{"compound": "Pd₂AuCu₉", "space_group": "No. 123", "system": "substitutional platinum impurity at the copper site (site 2 of 4), 1 in 36", "method": "r2SCAN", "substitutional energy [eV]": -0.12}